Computed values

When W (space group #229) is calculated with r²SCAN, the density of states within about 0.2 eV of the Fermi level is 0.392 states/eV per atom, the mean Fermi velocity is 8.738 10⁵ m/s, the shear modulus (Hill average) is 159.1 GPa, the Young's modulus (Hill average) is 411.6 GPa, the elastic constant C11 is 570.4 GPa and the elastic constant C12 is 213.2 GPa. Measurements on W (Im-3m) find a shear modulus of 150 GPa, a Young's modulus of 406 GPa (wire), a C11 of 501 GPa (bcc, single crystal, 298 K) and a C12 of 204.5 GPa (single crystal, 298 K).